Computed values

r2SCAN meta-GGA predicts that an In substitutional on Cu in beta-CuCNS (R3m) (site fraction 1/8) (remark: doubtful: the cell isn't fully relaxed) has a substitution energy E_sub of 0.81 eV.
r2SCAN meta-GGA gives a Ti substitutional on Nb (next to 4 Ge, 4 Nb, 4 Ni and 1 Si) in Nb2Ni2GeSi (P4mm) (site fraction 1/8) a substitution energy E_sub of -0.31 eV.
HSE06 hybrid DFT gives an Au substitutional on Zn in zirconium zinc indium carbide Zr4ZnInC2 (P-6m2) (site fraction 1/4) a substitution energy E_sub of -0.54 eV.
r2SCAN meta-GGA gives a Cu substitutional on Mg in MgZn3SSe3 (Cm) (site fraction 1/4) a substitution energy E_sub of 3.19 eV.
PET-MAD-S 1.6 (machine-learned potential) predicts that an I substitutional on Te in Sc4As3Te (Cmmm) (site fraction 1/4) has a substitution energy E_sub of 0.94 eV.
r2SCAN+rVV10 gives Zn substituting for Au (next to 5 Au, 4 Sc and 1 V) in ScVAu4 (P4/mmm) (1 in 16) (remark: doubtful: it includes the strain energy of another functional's geometry) a substitution energy E_sub of 0.52 eV.
HSE06 hybrid DFT predicts that a N substitutional on O (4-fold site) in zinc vanadium oxide ZnVO3 (Cmcm) (site fraction 1/18) (remark: doubtful: it includes the strain energy of another functional's geometry) has a substitution energy E_sub of 4.15 eV.
DFT (PBEsol) gives Sn substituting for Ga in MoMnGaC (P-3m1) (1 in 8) a substitution energy E_sub of 0.63 eV.
DFT (PBEsol) gives C substituting for Ge (site 2 of 3) in Sn3Si4Ge7 (R3) (1 in 14) a substitution energy E_sub of 1.84 eV.
r2SCAN+D3(BJ)-ATM predicts that a Ge substitutional on Nb in KNaLaNbO5 (P4/nmm) (site fraction 1/4) has a substitution energy E_sub of 6.20 eV.
PET-OMAD-S (machine-learned potential) predicts that a Mo substitutional on Nb (site 2 of 2) in Ti2Si3Nb2C7 (Cm) (site fraction 1/6) has a substitution energy E_sub of 0.72 eV.
HSE06 hybrid DFT predicts that a Pb substitutional on Sb in InSbO3 (R3m) (site fraction 1/7) has a substitution energy E_sub of 2.41 eV.